Simulation summary

r2SCAN predicts that an In atom (bonded to 5 O and 1 H; to 5 O without the defect; 1.86 Å from the defect) at interstitial H (charge -1; as H on metal; nearest metals Zn at 1.8 Å, In at 1.9 Å, Zn at 2.5 Å, In at 3.4 Å and Zn at 3.5 Å) in amorphous InGaZnO4 (cooled at 3 K/ps) (remark: not checked against measurements; a learned potential made the glass; usually not the lowest form at this charge; includes a lasting rearrangement of the glass; without the cell's charged background, about 0.2 eV higher per unit of positive charge; with the core hole its sign may differ) has an initial-state In 1s binding-energy shift (relative to its element's mean in the defect-free film) of 0.49 eV and an initial-state In 1s binding-energy shift (relative to the same atom without the defect) of 0.44 eV.